DFT results

HSE06 gives GaAlTe3 [R32] a density of states within about 0.2 eV of the Fermi level of 0.053 states/eV per atom.